DFT results

According to r²SCAN, W₃Nb₄ (space group Cm) has a resistivity times mean free path along worst axis of 10.3 ×10⁻¹⁶ Ω m².
At the r²SCAN level, Rh₂La₂Sr (space group C2/m) shows a resistivity times mean free path along worst axis of 47.0 ×10⁻¹⁶ Ω m².
At the r²SCAN level, Au₃Ag₂Pd₃ (space group Immm) shows a resistivity times mean free path along worst axis of 19.0 ×10⁻¹⁶ Ω m².
According to r2SCAN+rVV10, RhTa₂Se₆ (space group C2/m) has a resistivity times mean free path along worst axis of 278 ×10⁻¹⁶ Ω m².
At the r²SCAN level, Zr₅Ge₂Sb (space group I4/mcm) shows a resistivity times mean free path along worst axis of 28.2 ×10⁻¹⁶ Ω m².
According to r²SCAN, In₃ScY₄ (space group R-3m) has a resistivity times mean free path along worst axis of 57.2 ×10⁻¹⁶ Ω m².
According to r²SCAN, AuPdZr₂ (space group Pmc2₁) has a resistivity times mean free path along worst axis of 21.5 ×10⁻¹⁶ Ω m² and a spin polarisation of current of 0.0 %.
At the r²SCAN level, Mn4Zn5 (space group I4/mmm) shows a resistivity times mean free path along worst axis of 18.1 ×10⁻¹⁶ Ω m².
At the r²SCAN level, Mg3RhPt2 (space group P-3m1) shows a resistivity times mean free path along worst axis of 19.3 ×10⁻¹⁶ Ω m².
At the r²SCAN level, AgPt₂W (space group P4/mmm) shows a resistivity times mean free path along worst axis of 11.4 ×10⁻¹⁶ Ω m².
According to r²SCAN, Pt₃RhTa (space group C2/c) has a resistivity times mean free path along worst axis of 16.6 ×10⁻¹⁶ Ω m².
According to r²SCAN, Sr2MgIr4Ge3 (space group P-4m2) has a resistivity times mean free path along worst axis of 23.6 ×10⁻¹⁶ Ω m².
According to r²SCAN, ZnPt₂TiLa (space group I-4m2) has a resistivity times mean free path along worst axis of 29.6 ×10⁻¹⁶ Ω m² and a spin polarisation of current of -16 %.
At the r²SCAN level, Y2Sc4C3Bi3 (space group C2/c) shows a resistivity times mean free path along worst axis of 203 ×10⁻¹⁶ Ω m².
According to r²SCAN, Ni5RuRh6 (space group Cmmm) has a resistivity times mean free path along worst axis of 8.22 ×10⁻¹⁶ Ω m² and a spin polarisation of current of -14 %.
At the r2SCAN+rVV10 level, Ba2YS3 (space group P-3m1) shows a resistivity times mean free path along worst axis of 78.5 ×10⁻¹⁶ Ω m².